First-principles data

Calculations on Ca2Ge3 (space group C2/m, #12) with r²SCAN yield a mean distance from the Ge site to its first shell of neighbours of 2.506 Å.
Calculations on Ge2STe3 (space group Cm) with r²SCAN+D3(BJ) yield a mean distance from the Ge site to its first shell of neighbours of 2.256 Å.
Calculations on Ge2O6Zr (space group Cm, #8) with r²SCAN yield a mean distance from the Ge site to its first shell of neighbours of 1.864 Å.